First-principles data

## Mn2VGe (Fm-3m), (110) surface
RPBE results
remark: relaxed again to a volume 12% smaller than its try's
adsorption energy of N by RPBE: -1.53 eV

## (110) Sr6In2O surface (Fm-3m)
RPBE results
adsorption energy of N by RPBE: -1.00 eV

## Ni13In9 (C2/m)
RPBE results
adsorption energy of N by RPBE: -0.07 eV

## (001) Ba2NbO4 surface (I4/mmm)
RPBE results
adsorption energy of N by RPBE: 2.29 eV